cubic gold (Au) in Fm-3m, H hopping between interstitial positions, tunneling neglected; PBEsol + harmonic transition-state theory on rescaled r2SCAN geometries and vibrations (remark: the same calculation in r2SCAN missed its lab check on activation energies); log10 of the diffusion coefficient in m²/s at 100 °C -8.0; log10 of the diffusion coefficient in m²/s at 400 °C -7.5; log10 of the diffusion coefficient in m²/s at 800 °C -7.3; diffusion activation energy Q (from the slope of the Arrhenius plot at 400 °C) 0.07 eV; log10 of the diffusion pre-exponential factor D_0 (m²/s) at 400 °C -7.0
gaseous MoBr4, at 10 Pa with 100 Pa N2 as the bath gas; unimolecular rate theory on PBE0-D3(BJ) (remark: the same calculation in ωB97M-V missed its lab check on main-group rates); log10 of the upper limit to the total single-step unimolecular decomposition rate in s⁻¹ at 100 °C -22.2; log10 of the upper limit to the total single-step unimolecular decomposition rate in s⁻¹ at 200 °C -14.4; log10 of the upper limit to the total single-step unimolecular decomposition rate in s⁻¹ at 300 °C -9.6; log10 of the upper limit to the total single-step unimolecular decomposition rate in s⁻¹ at 400 °C -6.3; temperature where the upper bound to the summed rate of one-step unimolecular decomposition pathways equals 0.01 s⁻¹ 610 °C
an O vacancy with added 2 H near the interface of monoclinic HfO2(001) on amorphous SiO2, 0.5 Å into the monoclinic HfO2 from interface 2; DFT (r2SCAN) (remark: one site in one model; a metastable level in HSE06; a nearby site is lower; a lower state of another sort isn't counted; the same calculation in HSE06 missed its lab check); +2/+1 transition energy with respect to the valence-band top of monoclinic HfO2 3.30 eV
isolated iridium atom on a free-standing hexagonal BN monolayer with a single boron vacancy, at its adsorption site; r2SCAN+rVV10 (remark: this method missed its lab check); magnitude of z relative to the sheet midplane 1.23 Å
adlayer of cod on Al-terminated θ-CuAl2(001), 1.83 nm² cell, cod: 1,5-cyclooctadiene; rev-vdW-DF2 (remark: the surface itself rearranges; at best metastable in rev-vdW-DF2; a forced packing, past saturation); surface work function at 4.4 adsorbates/nm² 4.10 eV; Δq_Bader per adsorbate (mean, negative for electron gain) at 4.4 nm⁻² -1.32 e
reaction Ni(dmap)* → Ni(CH3N(CH3)CH2C(CH3)O)* + H* on Al/Ni-terminated NiAl(110), dmap: 1-dimethylamino-2-propoxide; rev-vdW-DF2 (remark: this method missed its lab check; the barrier may be too low, as DFT didn't follow the whole path); activation energy from the adsorbed reactant 1.06 eV
pristine W(110), C atom (in C2H6Al; bonded to 3 H and Al, and to W of the surface) of reacted AlMe2Cl (split into C2H6Al (on W) and Cl (on W)), areal coverage of 0.88 per square nanometer; RPBE ΔSCF on r2SCAN+rVV10 geometries (remark: not checked against measurements; other products may be lower); ΔE_B(C 1s) relative to C bound to 3 H and Al in gaseous Me2AlCl, after adding the work function Φ of the adsorbate-free surface -1.75 eV
4H-carborundum, O-on-C substitution neighboring a Ge-on-Si substitution, 4H, q = +2, point group C3v; PBEsol at r2SCAN's lattice; ⟨d(O–Si)⟩ over 3 Si neighbors of the defect O 1.939 Å
gaseous RuCpEt⁺, doublet, cation of: (cyclopentadienyl)(ethyl)ruthenium; ωB97X-D3(BJ); center-to-ligand d_min(Ru–C) 2.024 Å; longest center-to-ligand Ru–C distance 2.289 Å; ∠(C–Ru–Cp_cent) 127 °
charge-compensated Gd/Ge co-doped polar orthorhombic ZrO2 (Pca2_1) with Gd on 6.25% and Ge on 3.12% of cation sites and vacancies on 1.56% of O sites, zero stress, single Zr29Gd2GeO63 SQS, single domain, axis 1 ∥ long axis, axis 3 ∥ P (fluorite reference); DFT (PBEsol) (remark: not checked against measurements); stiffness coefficient C11 308 GPa; stiffness coefficient C22 364 GPa; stiffness coefficient C33 362 GPa; stiffness coefficient C23 125 GPa; stiffness coefficient C13 106 GPa; stiffness coefficient C12 131 GPa
gas-phase reaction BHEt2 → BEt2 + H; r2SCAN-D4//PBE0-D3(BJ) (remark: not checked against measurements); bond-breaking enthalpy at 298 K 411.9 kJ mol⁻¹
O2 adsorbate on a substrate-free MoS2 monolayer, 0.72 intact molecules per nm²; RPBE-D3//r2SCAN+rVV10 (remark: not checked against measurements); E_slab+ads − E_slab − E_ads,free -0.09 eV
bare Mo(110) surface, reaction CF3C2H4SH → C3H4F3S* + H* (by S-H scission), 10 Pa gas pressure, 1.12 nm² cell; transition-state theory on r2SCAN+rVV10 (remark: this method missed its lab check on sticking probabilities); log10 of the net turnover frequency in s⁻¹ at 150 °C, neglecting competing reactions 4.4; log10 of the net turnover frequency in s⁻¹ at 250 °C, neglecting competing reactions 4.3; log10 of the net turnover frequency in s⁻¹ at 350 °C, neglecting competing reactions 4.3; log10 of the net turnover frequency in s⁻¹ at 450 °C, neglecting competing reactions 4.2
amorphous In-Ga-Zn-O (In:Ga:Zn = 2:2:1), In atom (bonded to 5 O; 2.77 Å from the defect) at interstitial H (charge -1; as a hydroxyl; nearest metals In at 2.6 Å, In at 2.8 Å, In at 2.9 Å, Ga at 3.0 Å and In at 3.1 Å); LAK on r2SCAN geometries (remark: such values missed their lab check, which had only other elements; a learned potential made the glass; the structure isn't a minimum in HSE06; metals trap two of the electrons, and in HSE06 such forms are almost never as stable as charge +1; includes a lasting rearrangement of the glass); quadrupole coupling constant C_Q of ¹¹⁵In -334 MHz
amorphous InGaZnO4, O atom (bonded to 2 In and 1 Ga; 3.35 Å from the defect) at an O vacancy (charge +2; the missing O was bonded to 2 In and 1 Zn; nearest metals In at 1.9 Å, In at 2.3 Å, Zn at 2.4 Å, Ga at 3.4 Å and Ga at 3.5 Å); HSE06 on r2SCAN geometries (remark: such values missed their lab check; a learned potential made the glass; includes a lasting rearrangement of the glass); ¹⁷O quadrupole coupling C_Q (eQV_zz/h) 4.42 MHz
amorphous indium zinc oxide with an atomic In:Zn ratio of 1:1, O atom (bonded to 3 In and 1 Zn; to 2 In and 1 Zn without the defect; 3.59 Å from the defect) at an O vacancy (charge 0; the missing O was bonded to 3 In and 1 Zn; nearest metals In at 2.0 Å, In at 2.4 Å, Zn at 2.6 Å, In at 2.8 Å and Zn at 3.4 Å); DFT (r2SCAN) (remark: such values missed their lab check; a learned potential made the glass); ¹⁷O quadrupole coupling C_Q (eQV_zz/h) 3.42 MHz; η (EFG) 0.53